Simulation summary

SnAl4As2Se in I-42m, #121 by TM -> volume 24 Å^3/atom
TaHf3C2N2 in P4/mmm, #123 by MS0 -> volume 12 Å^3/atom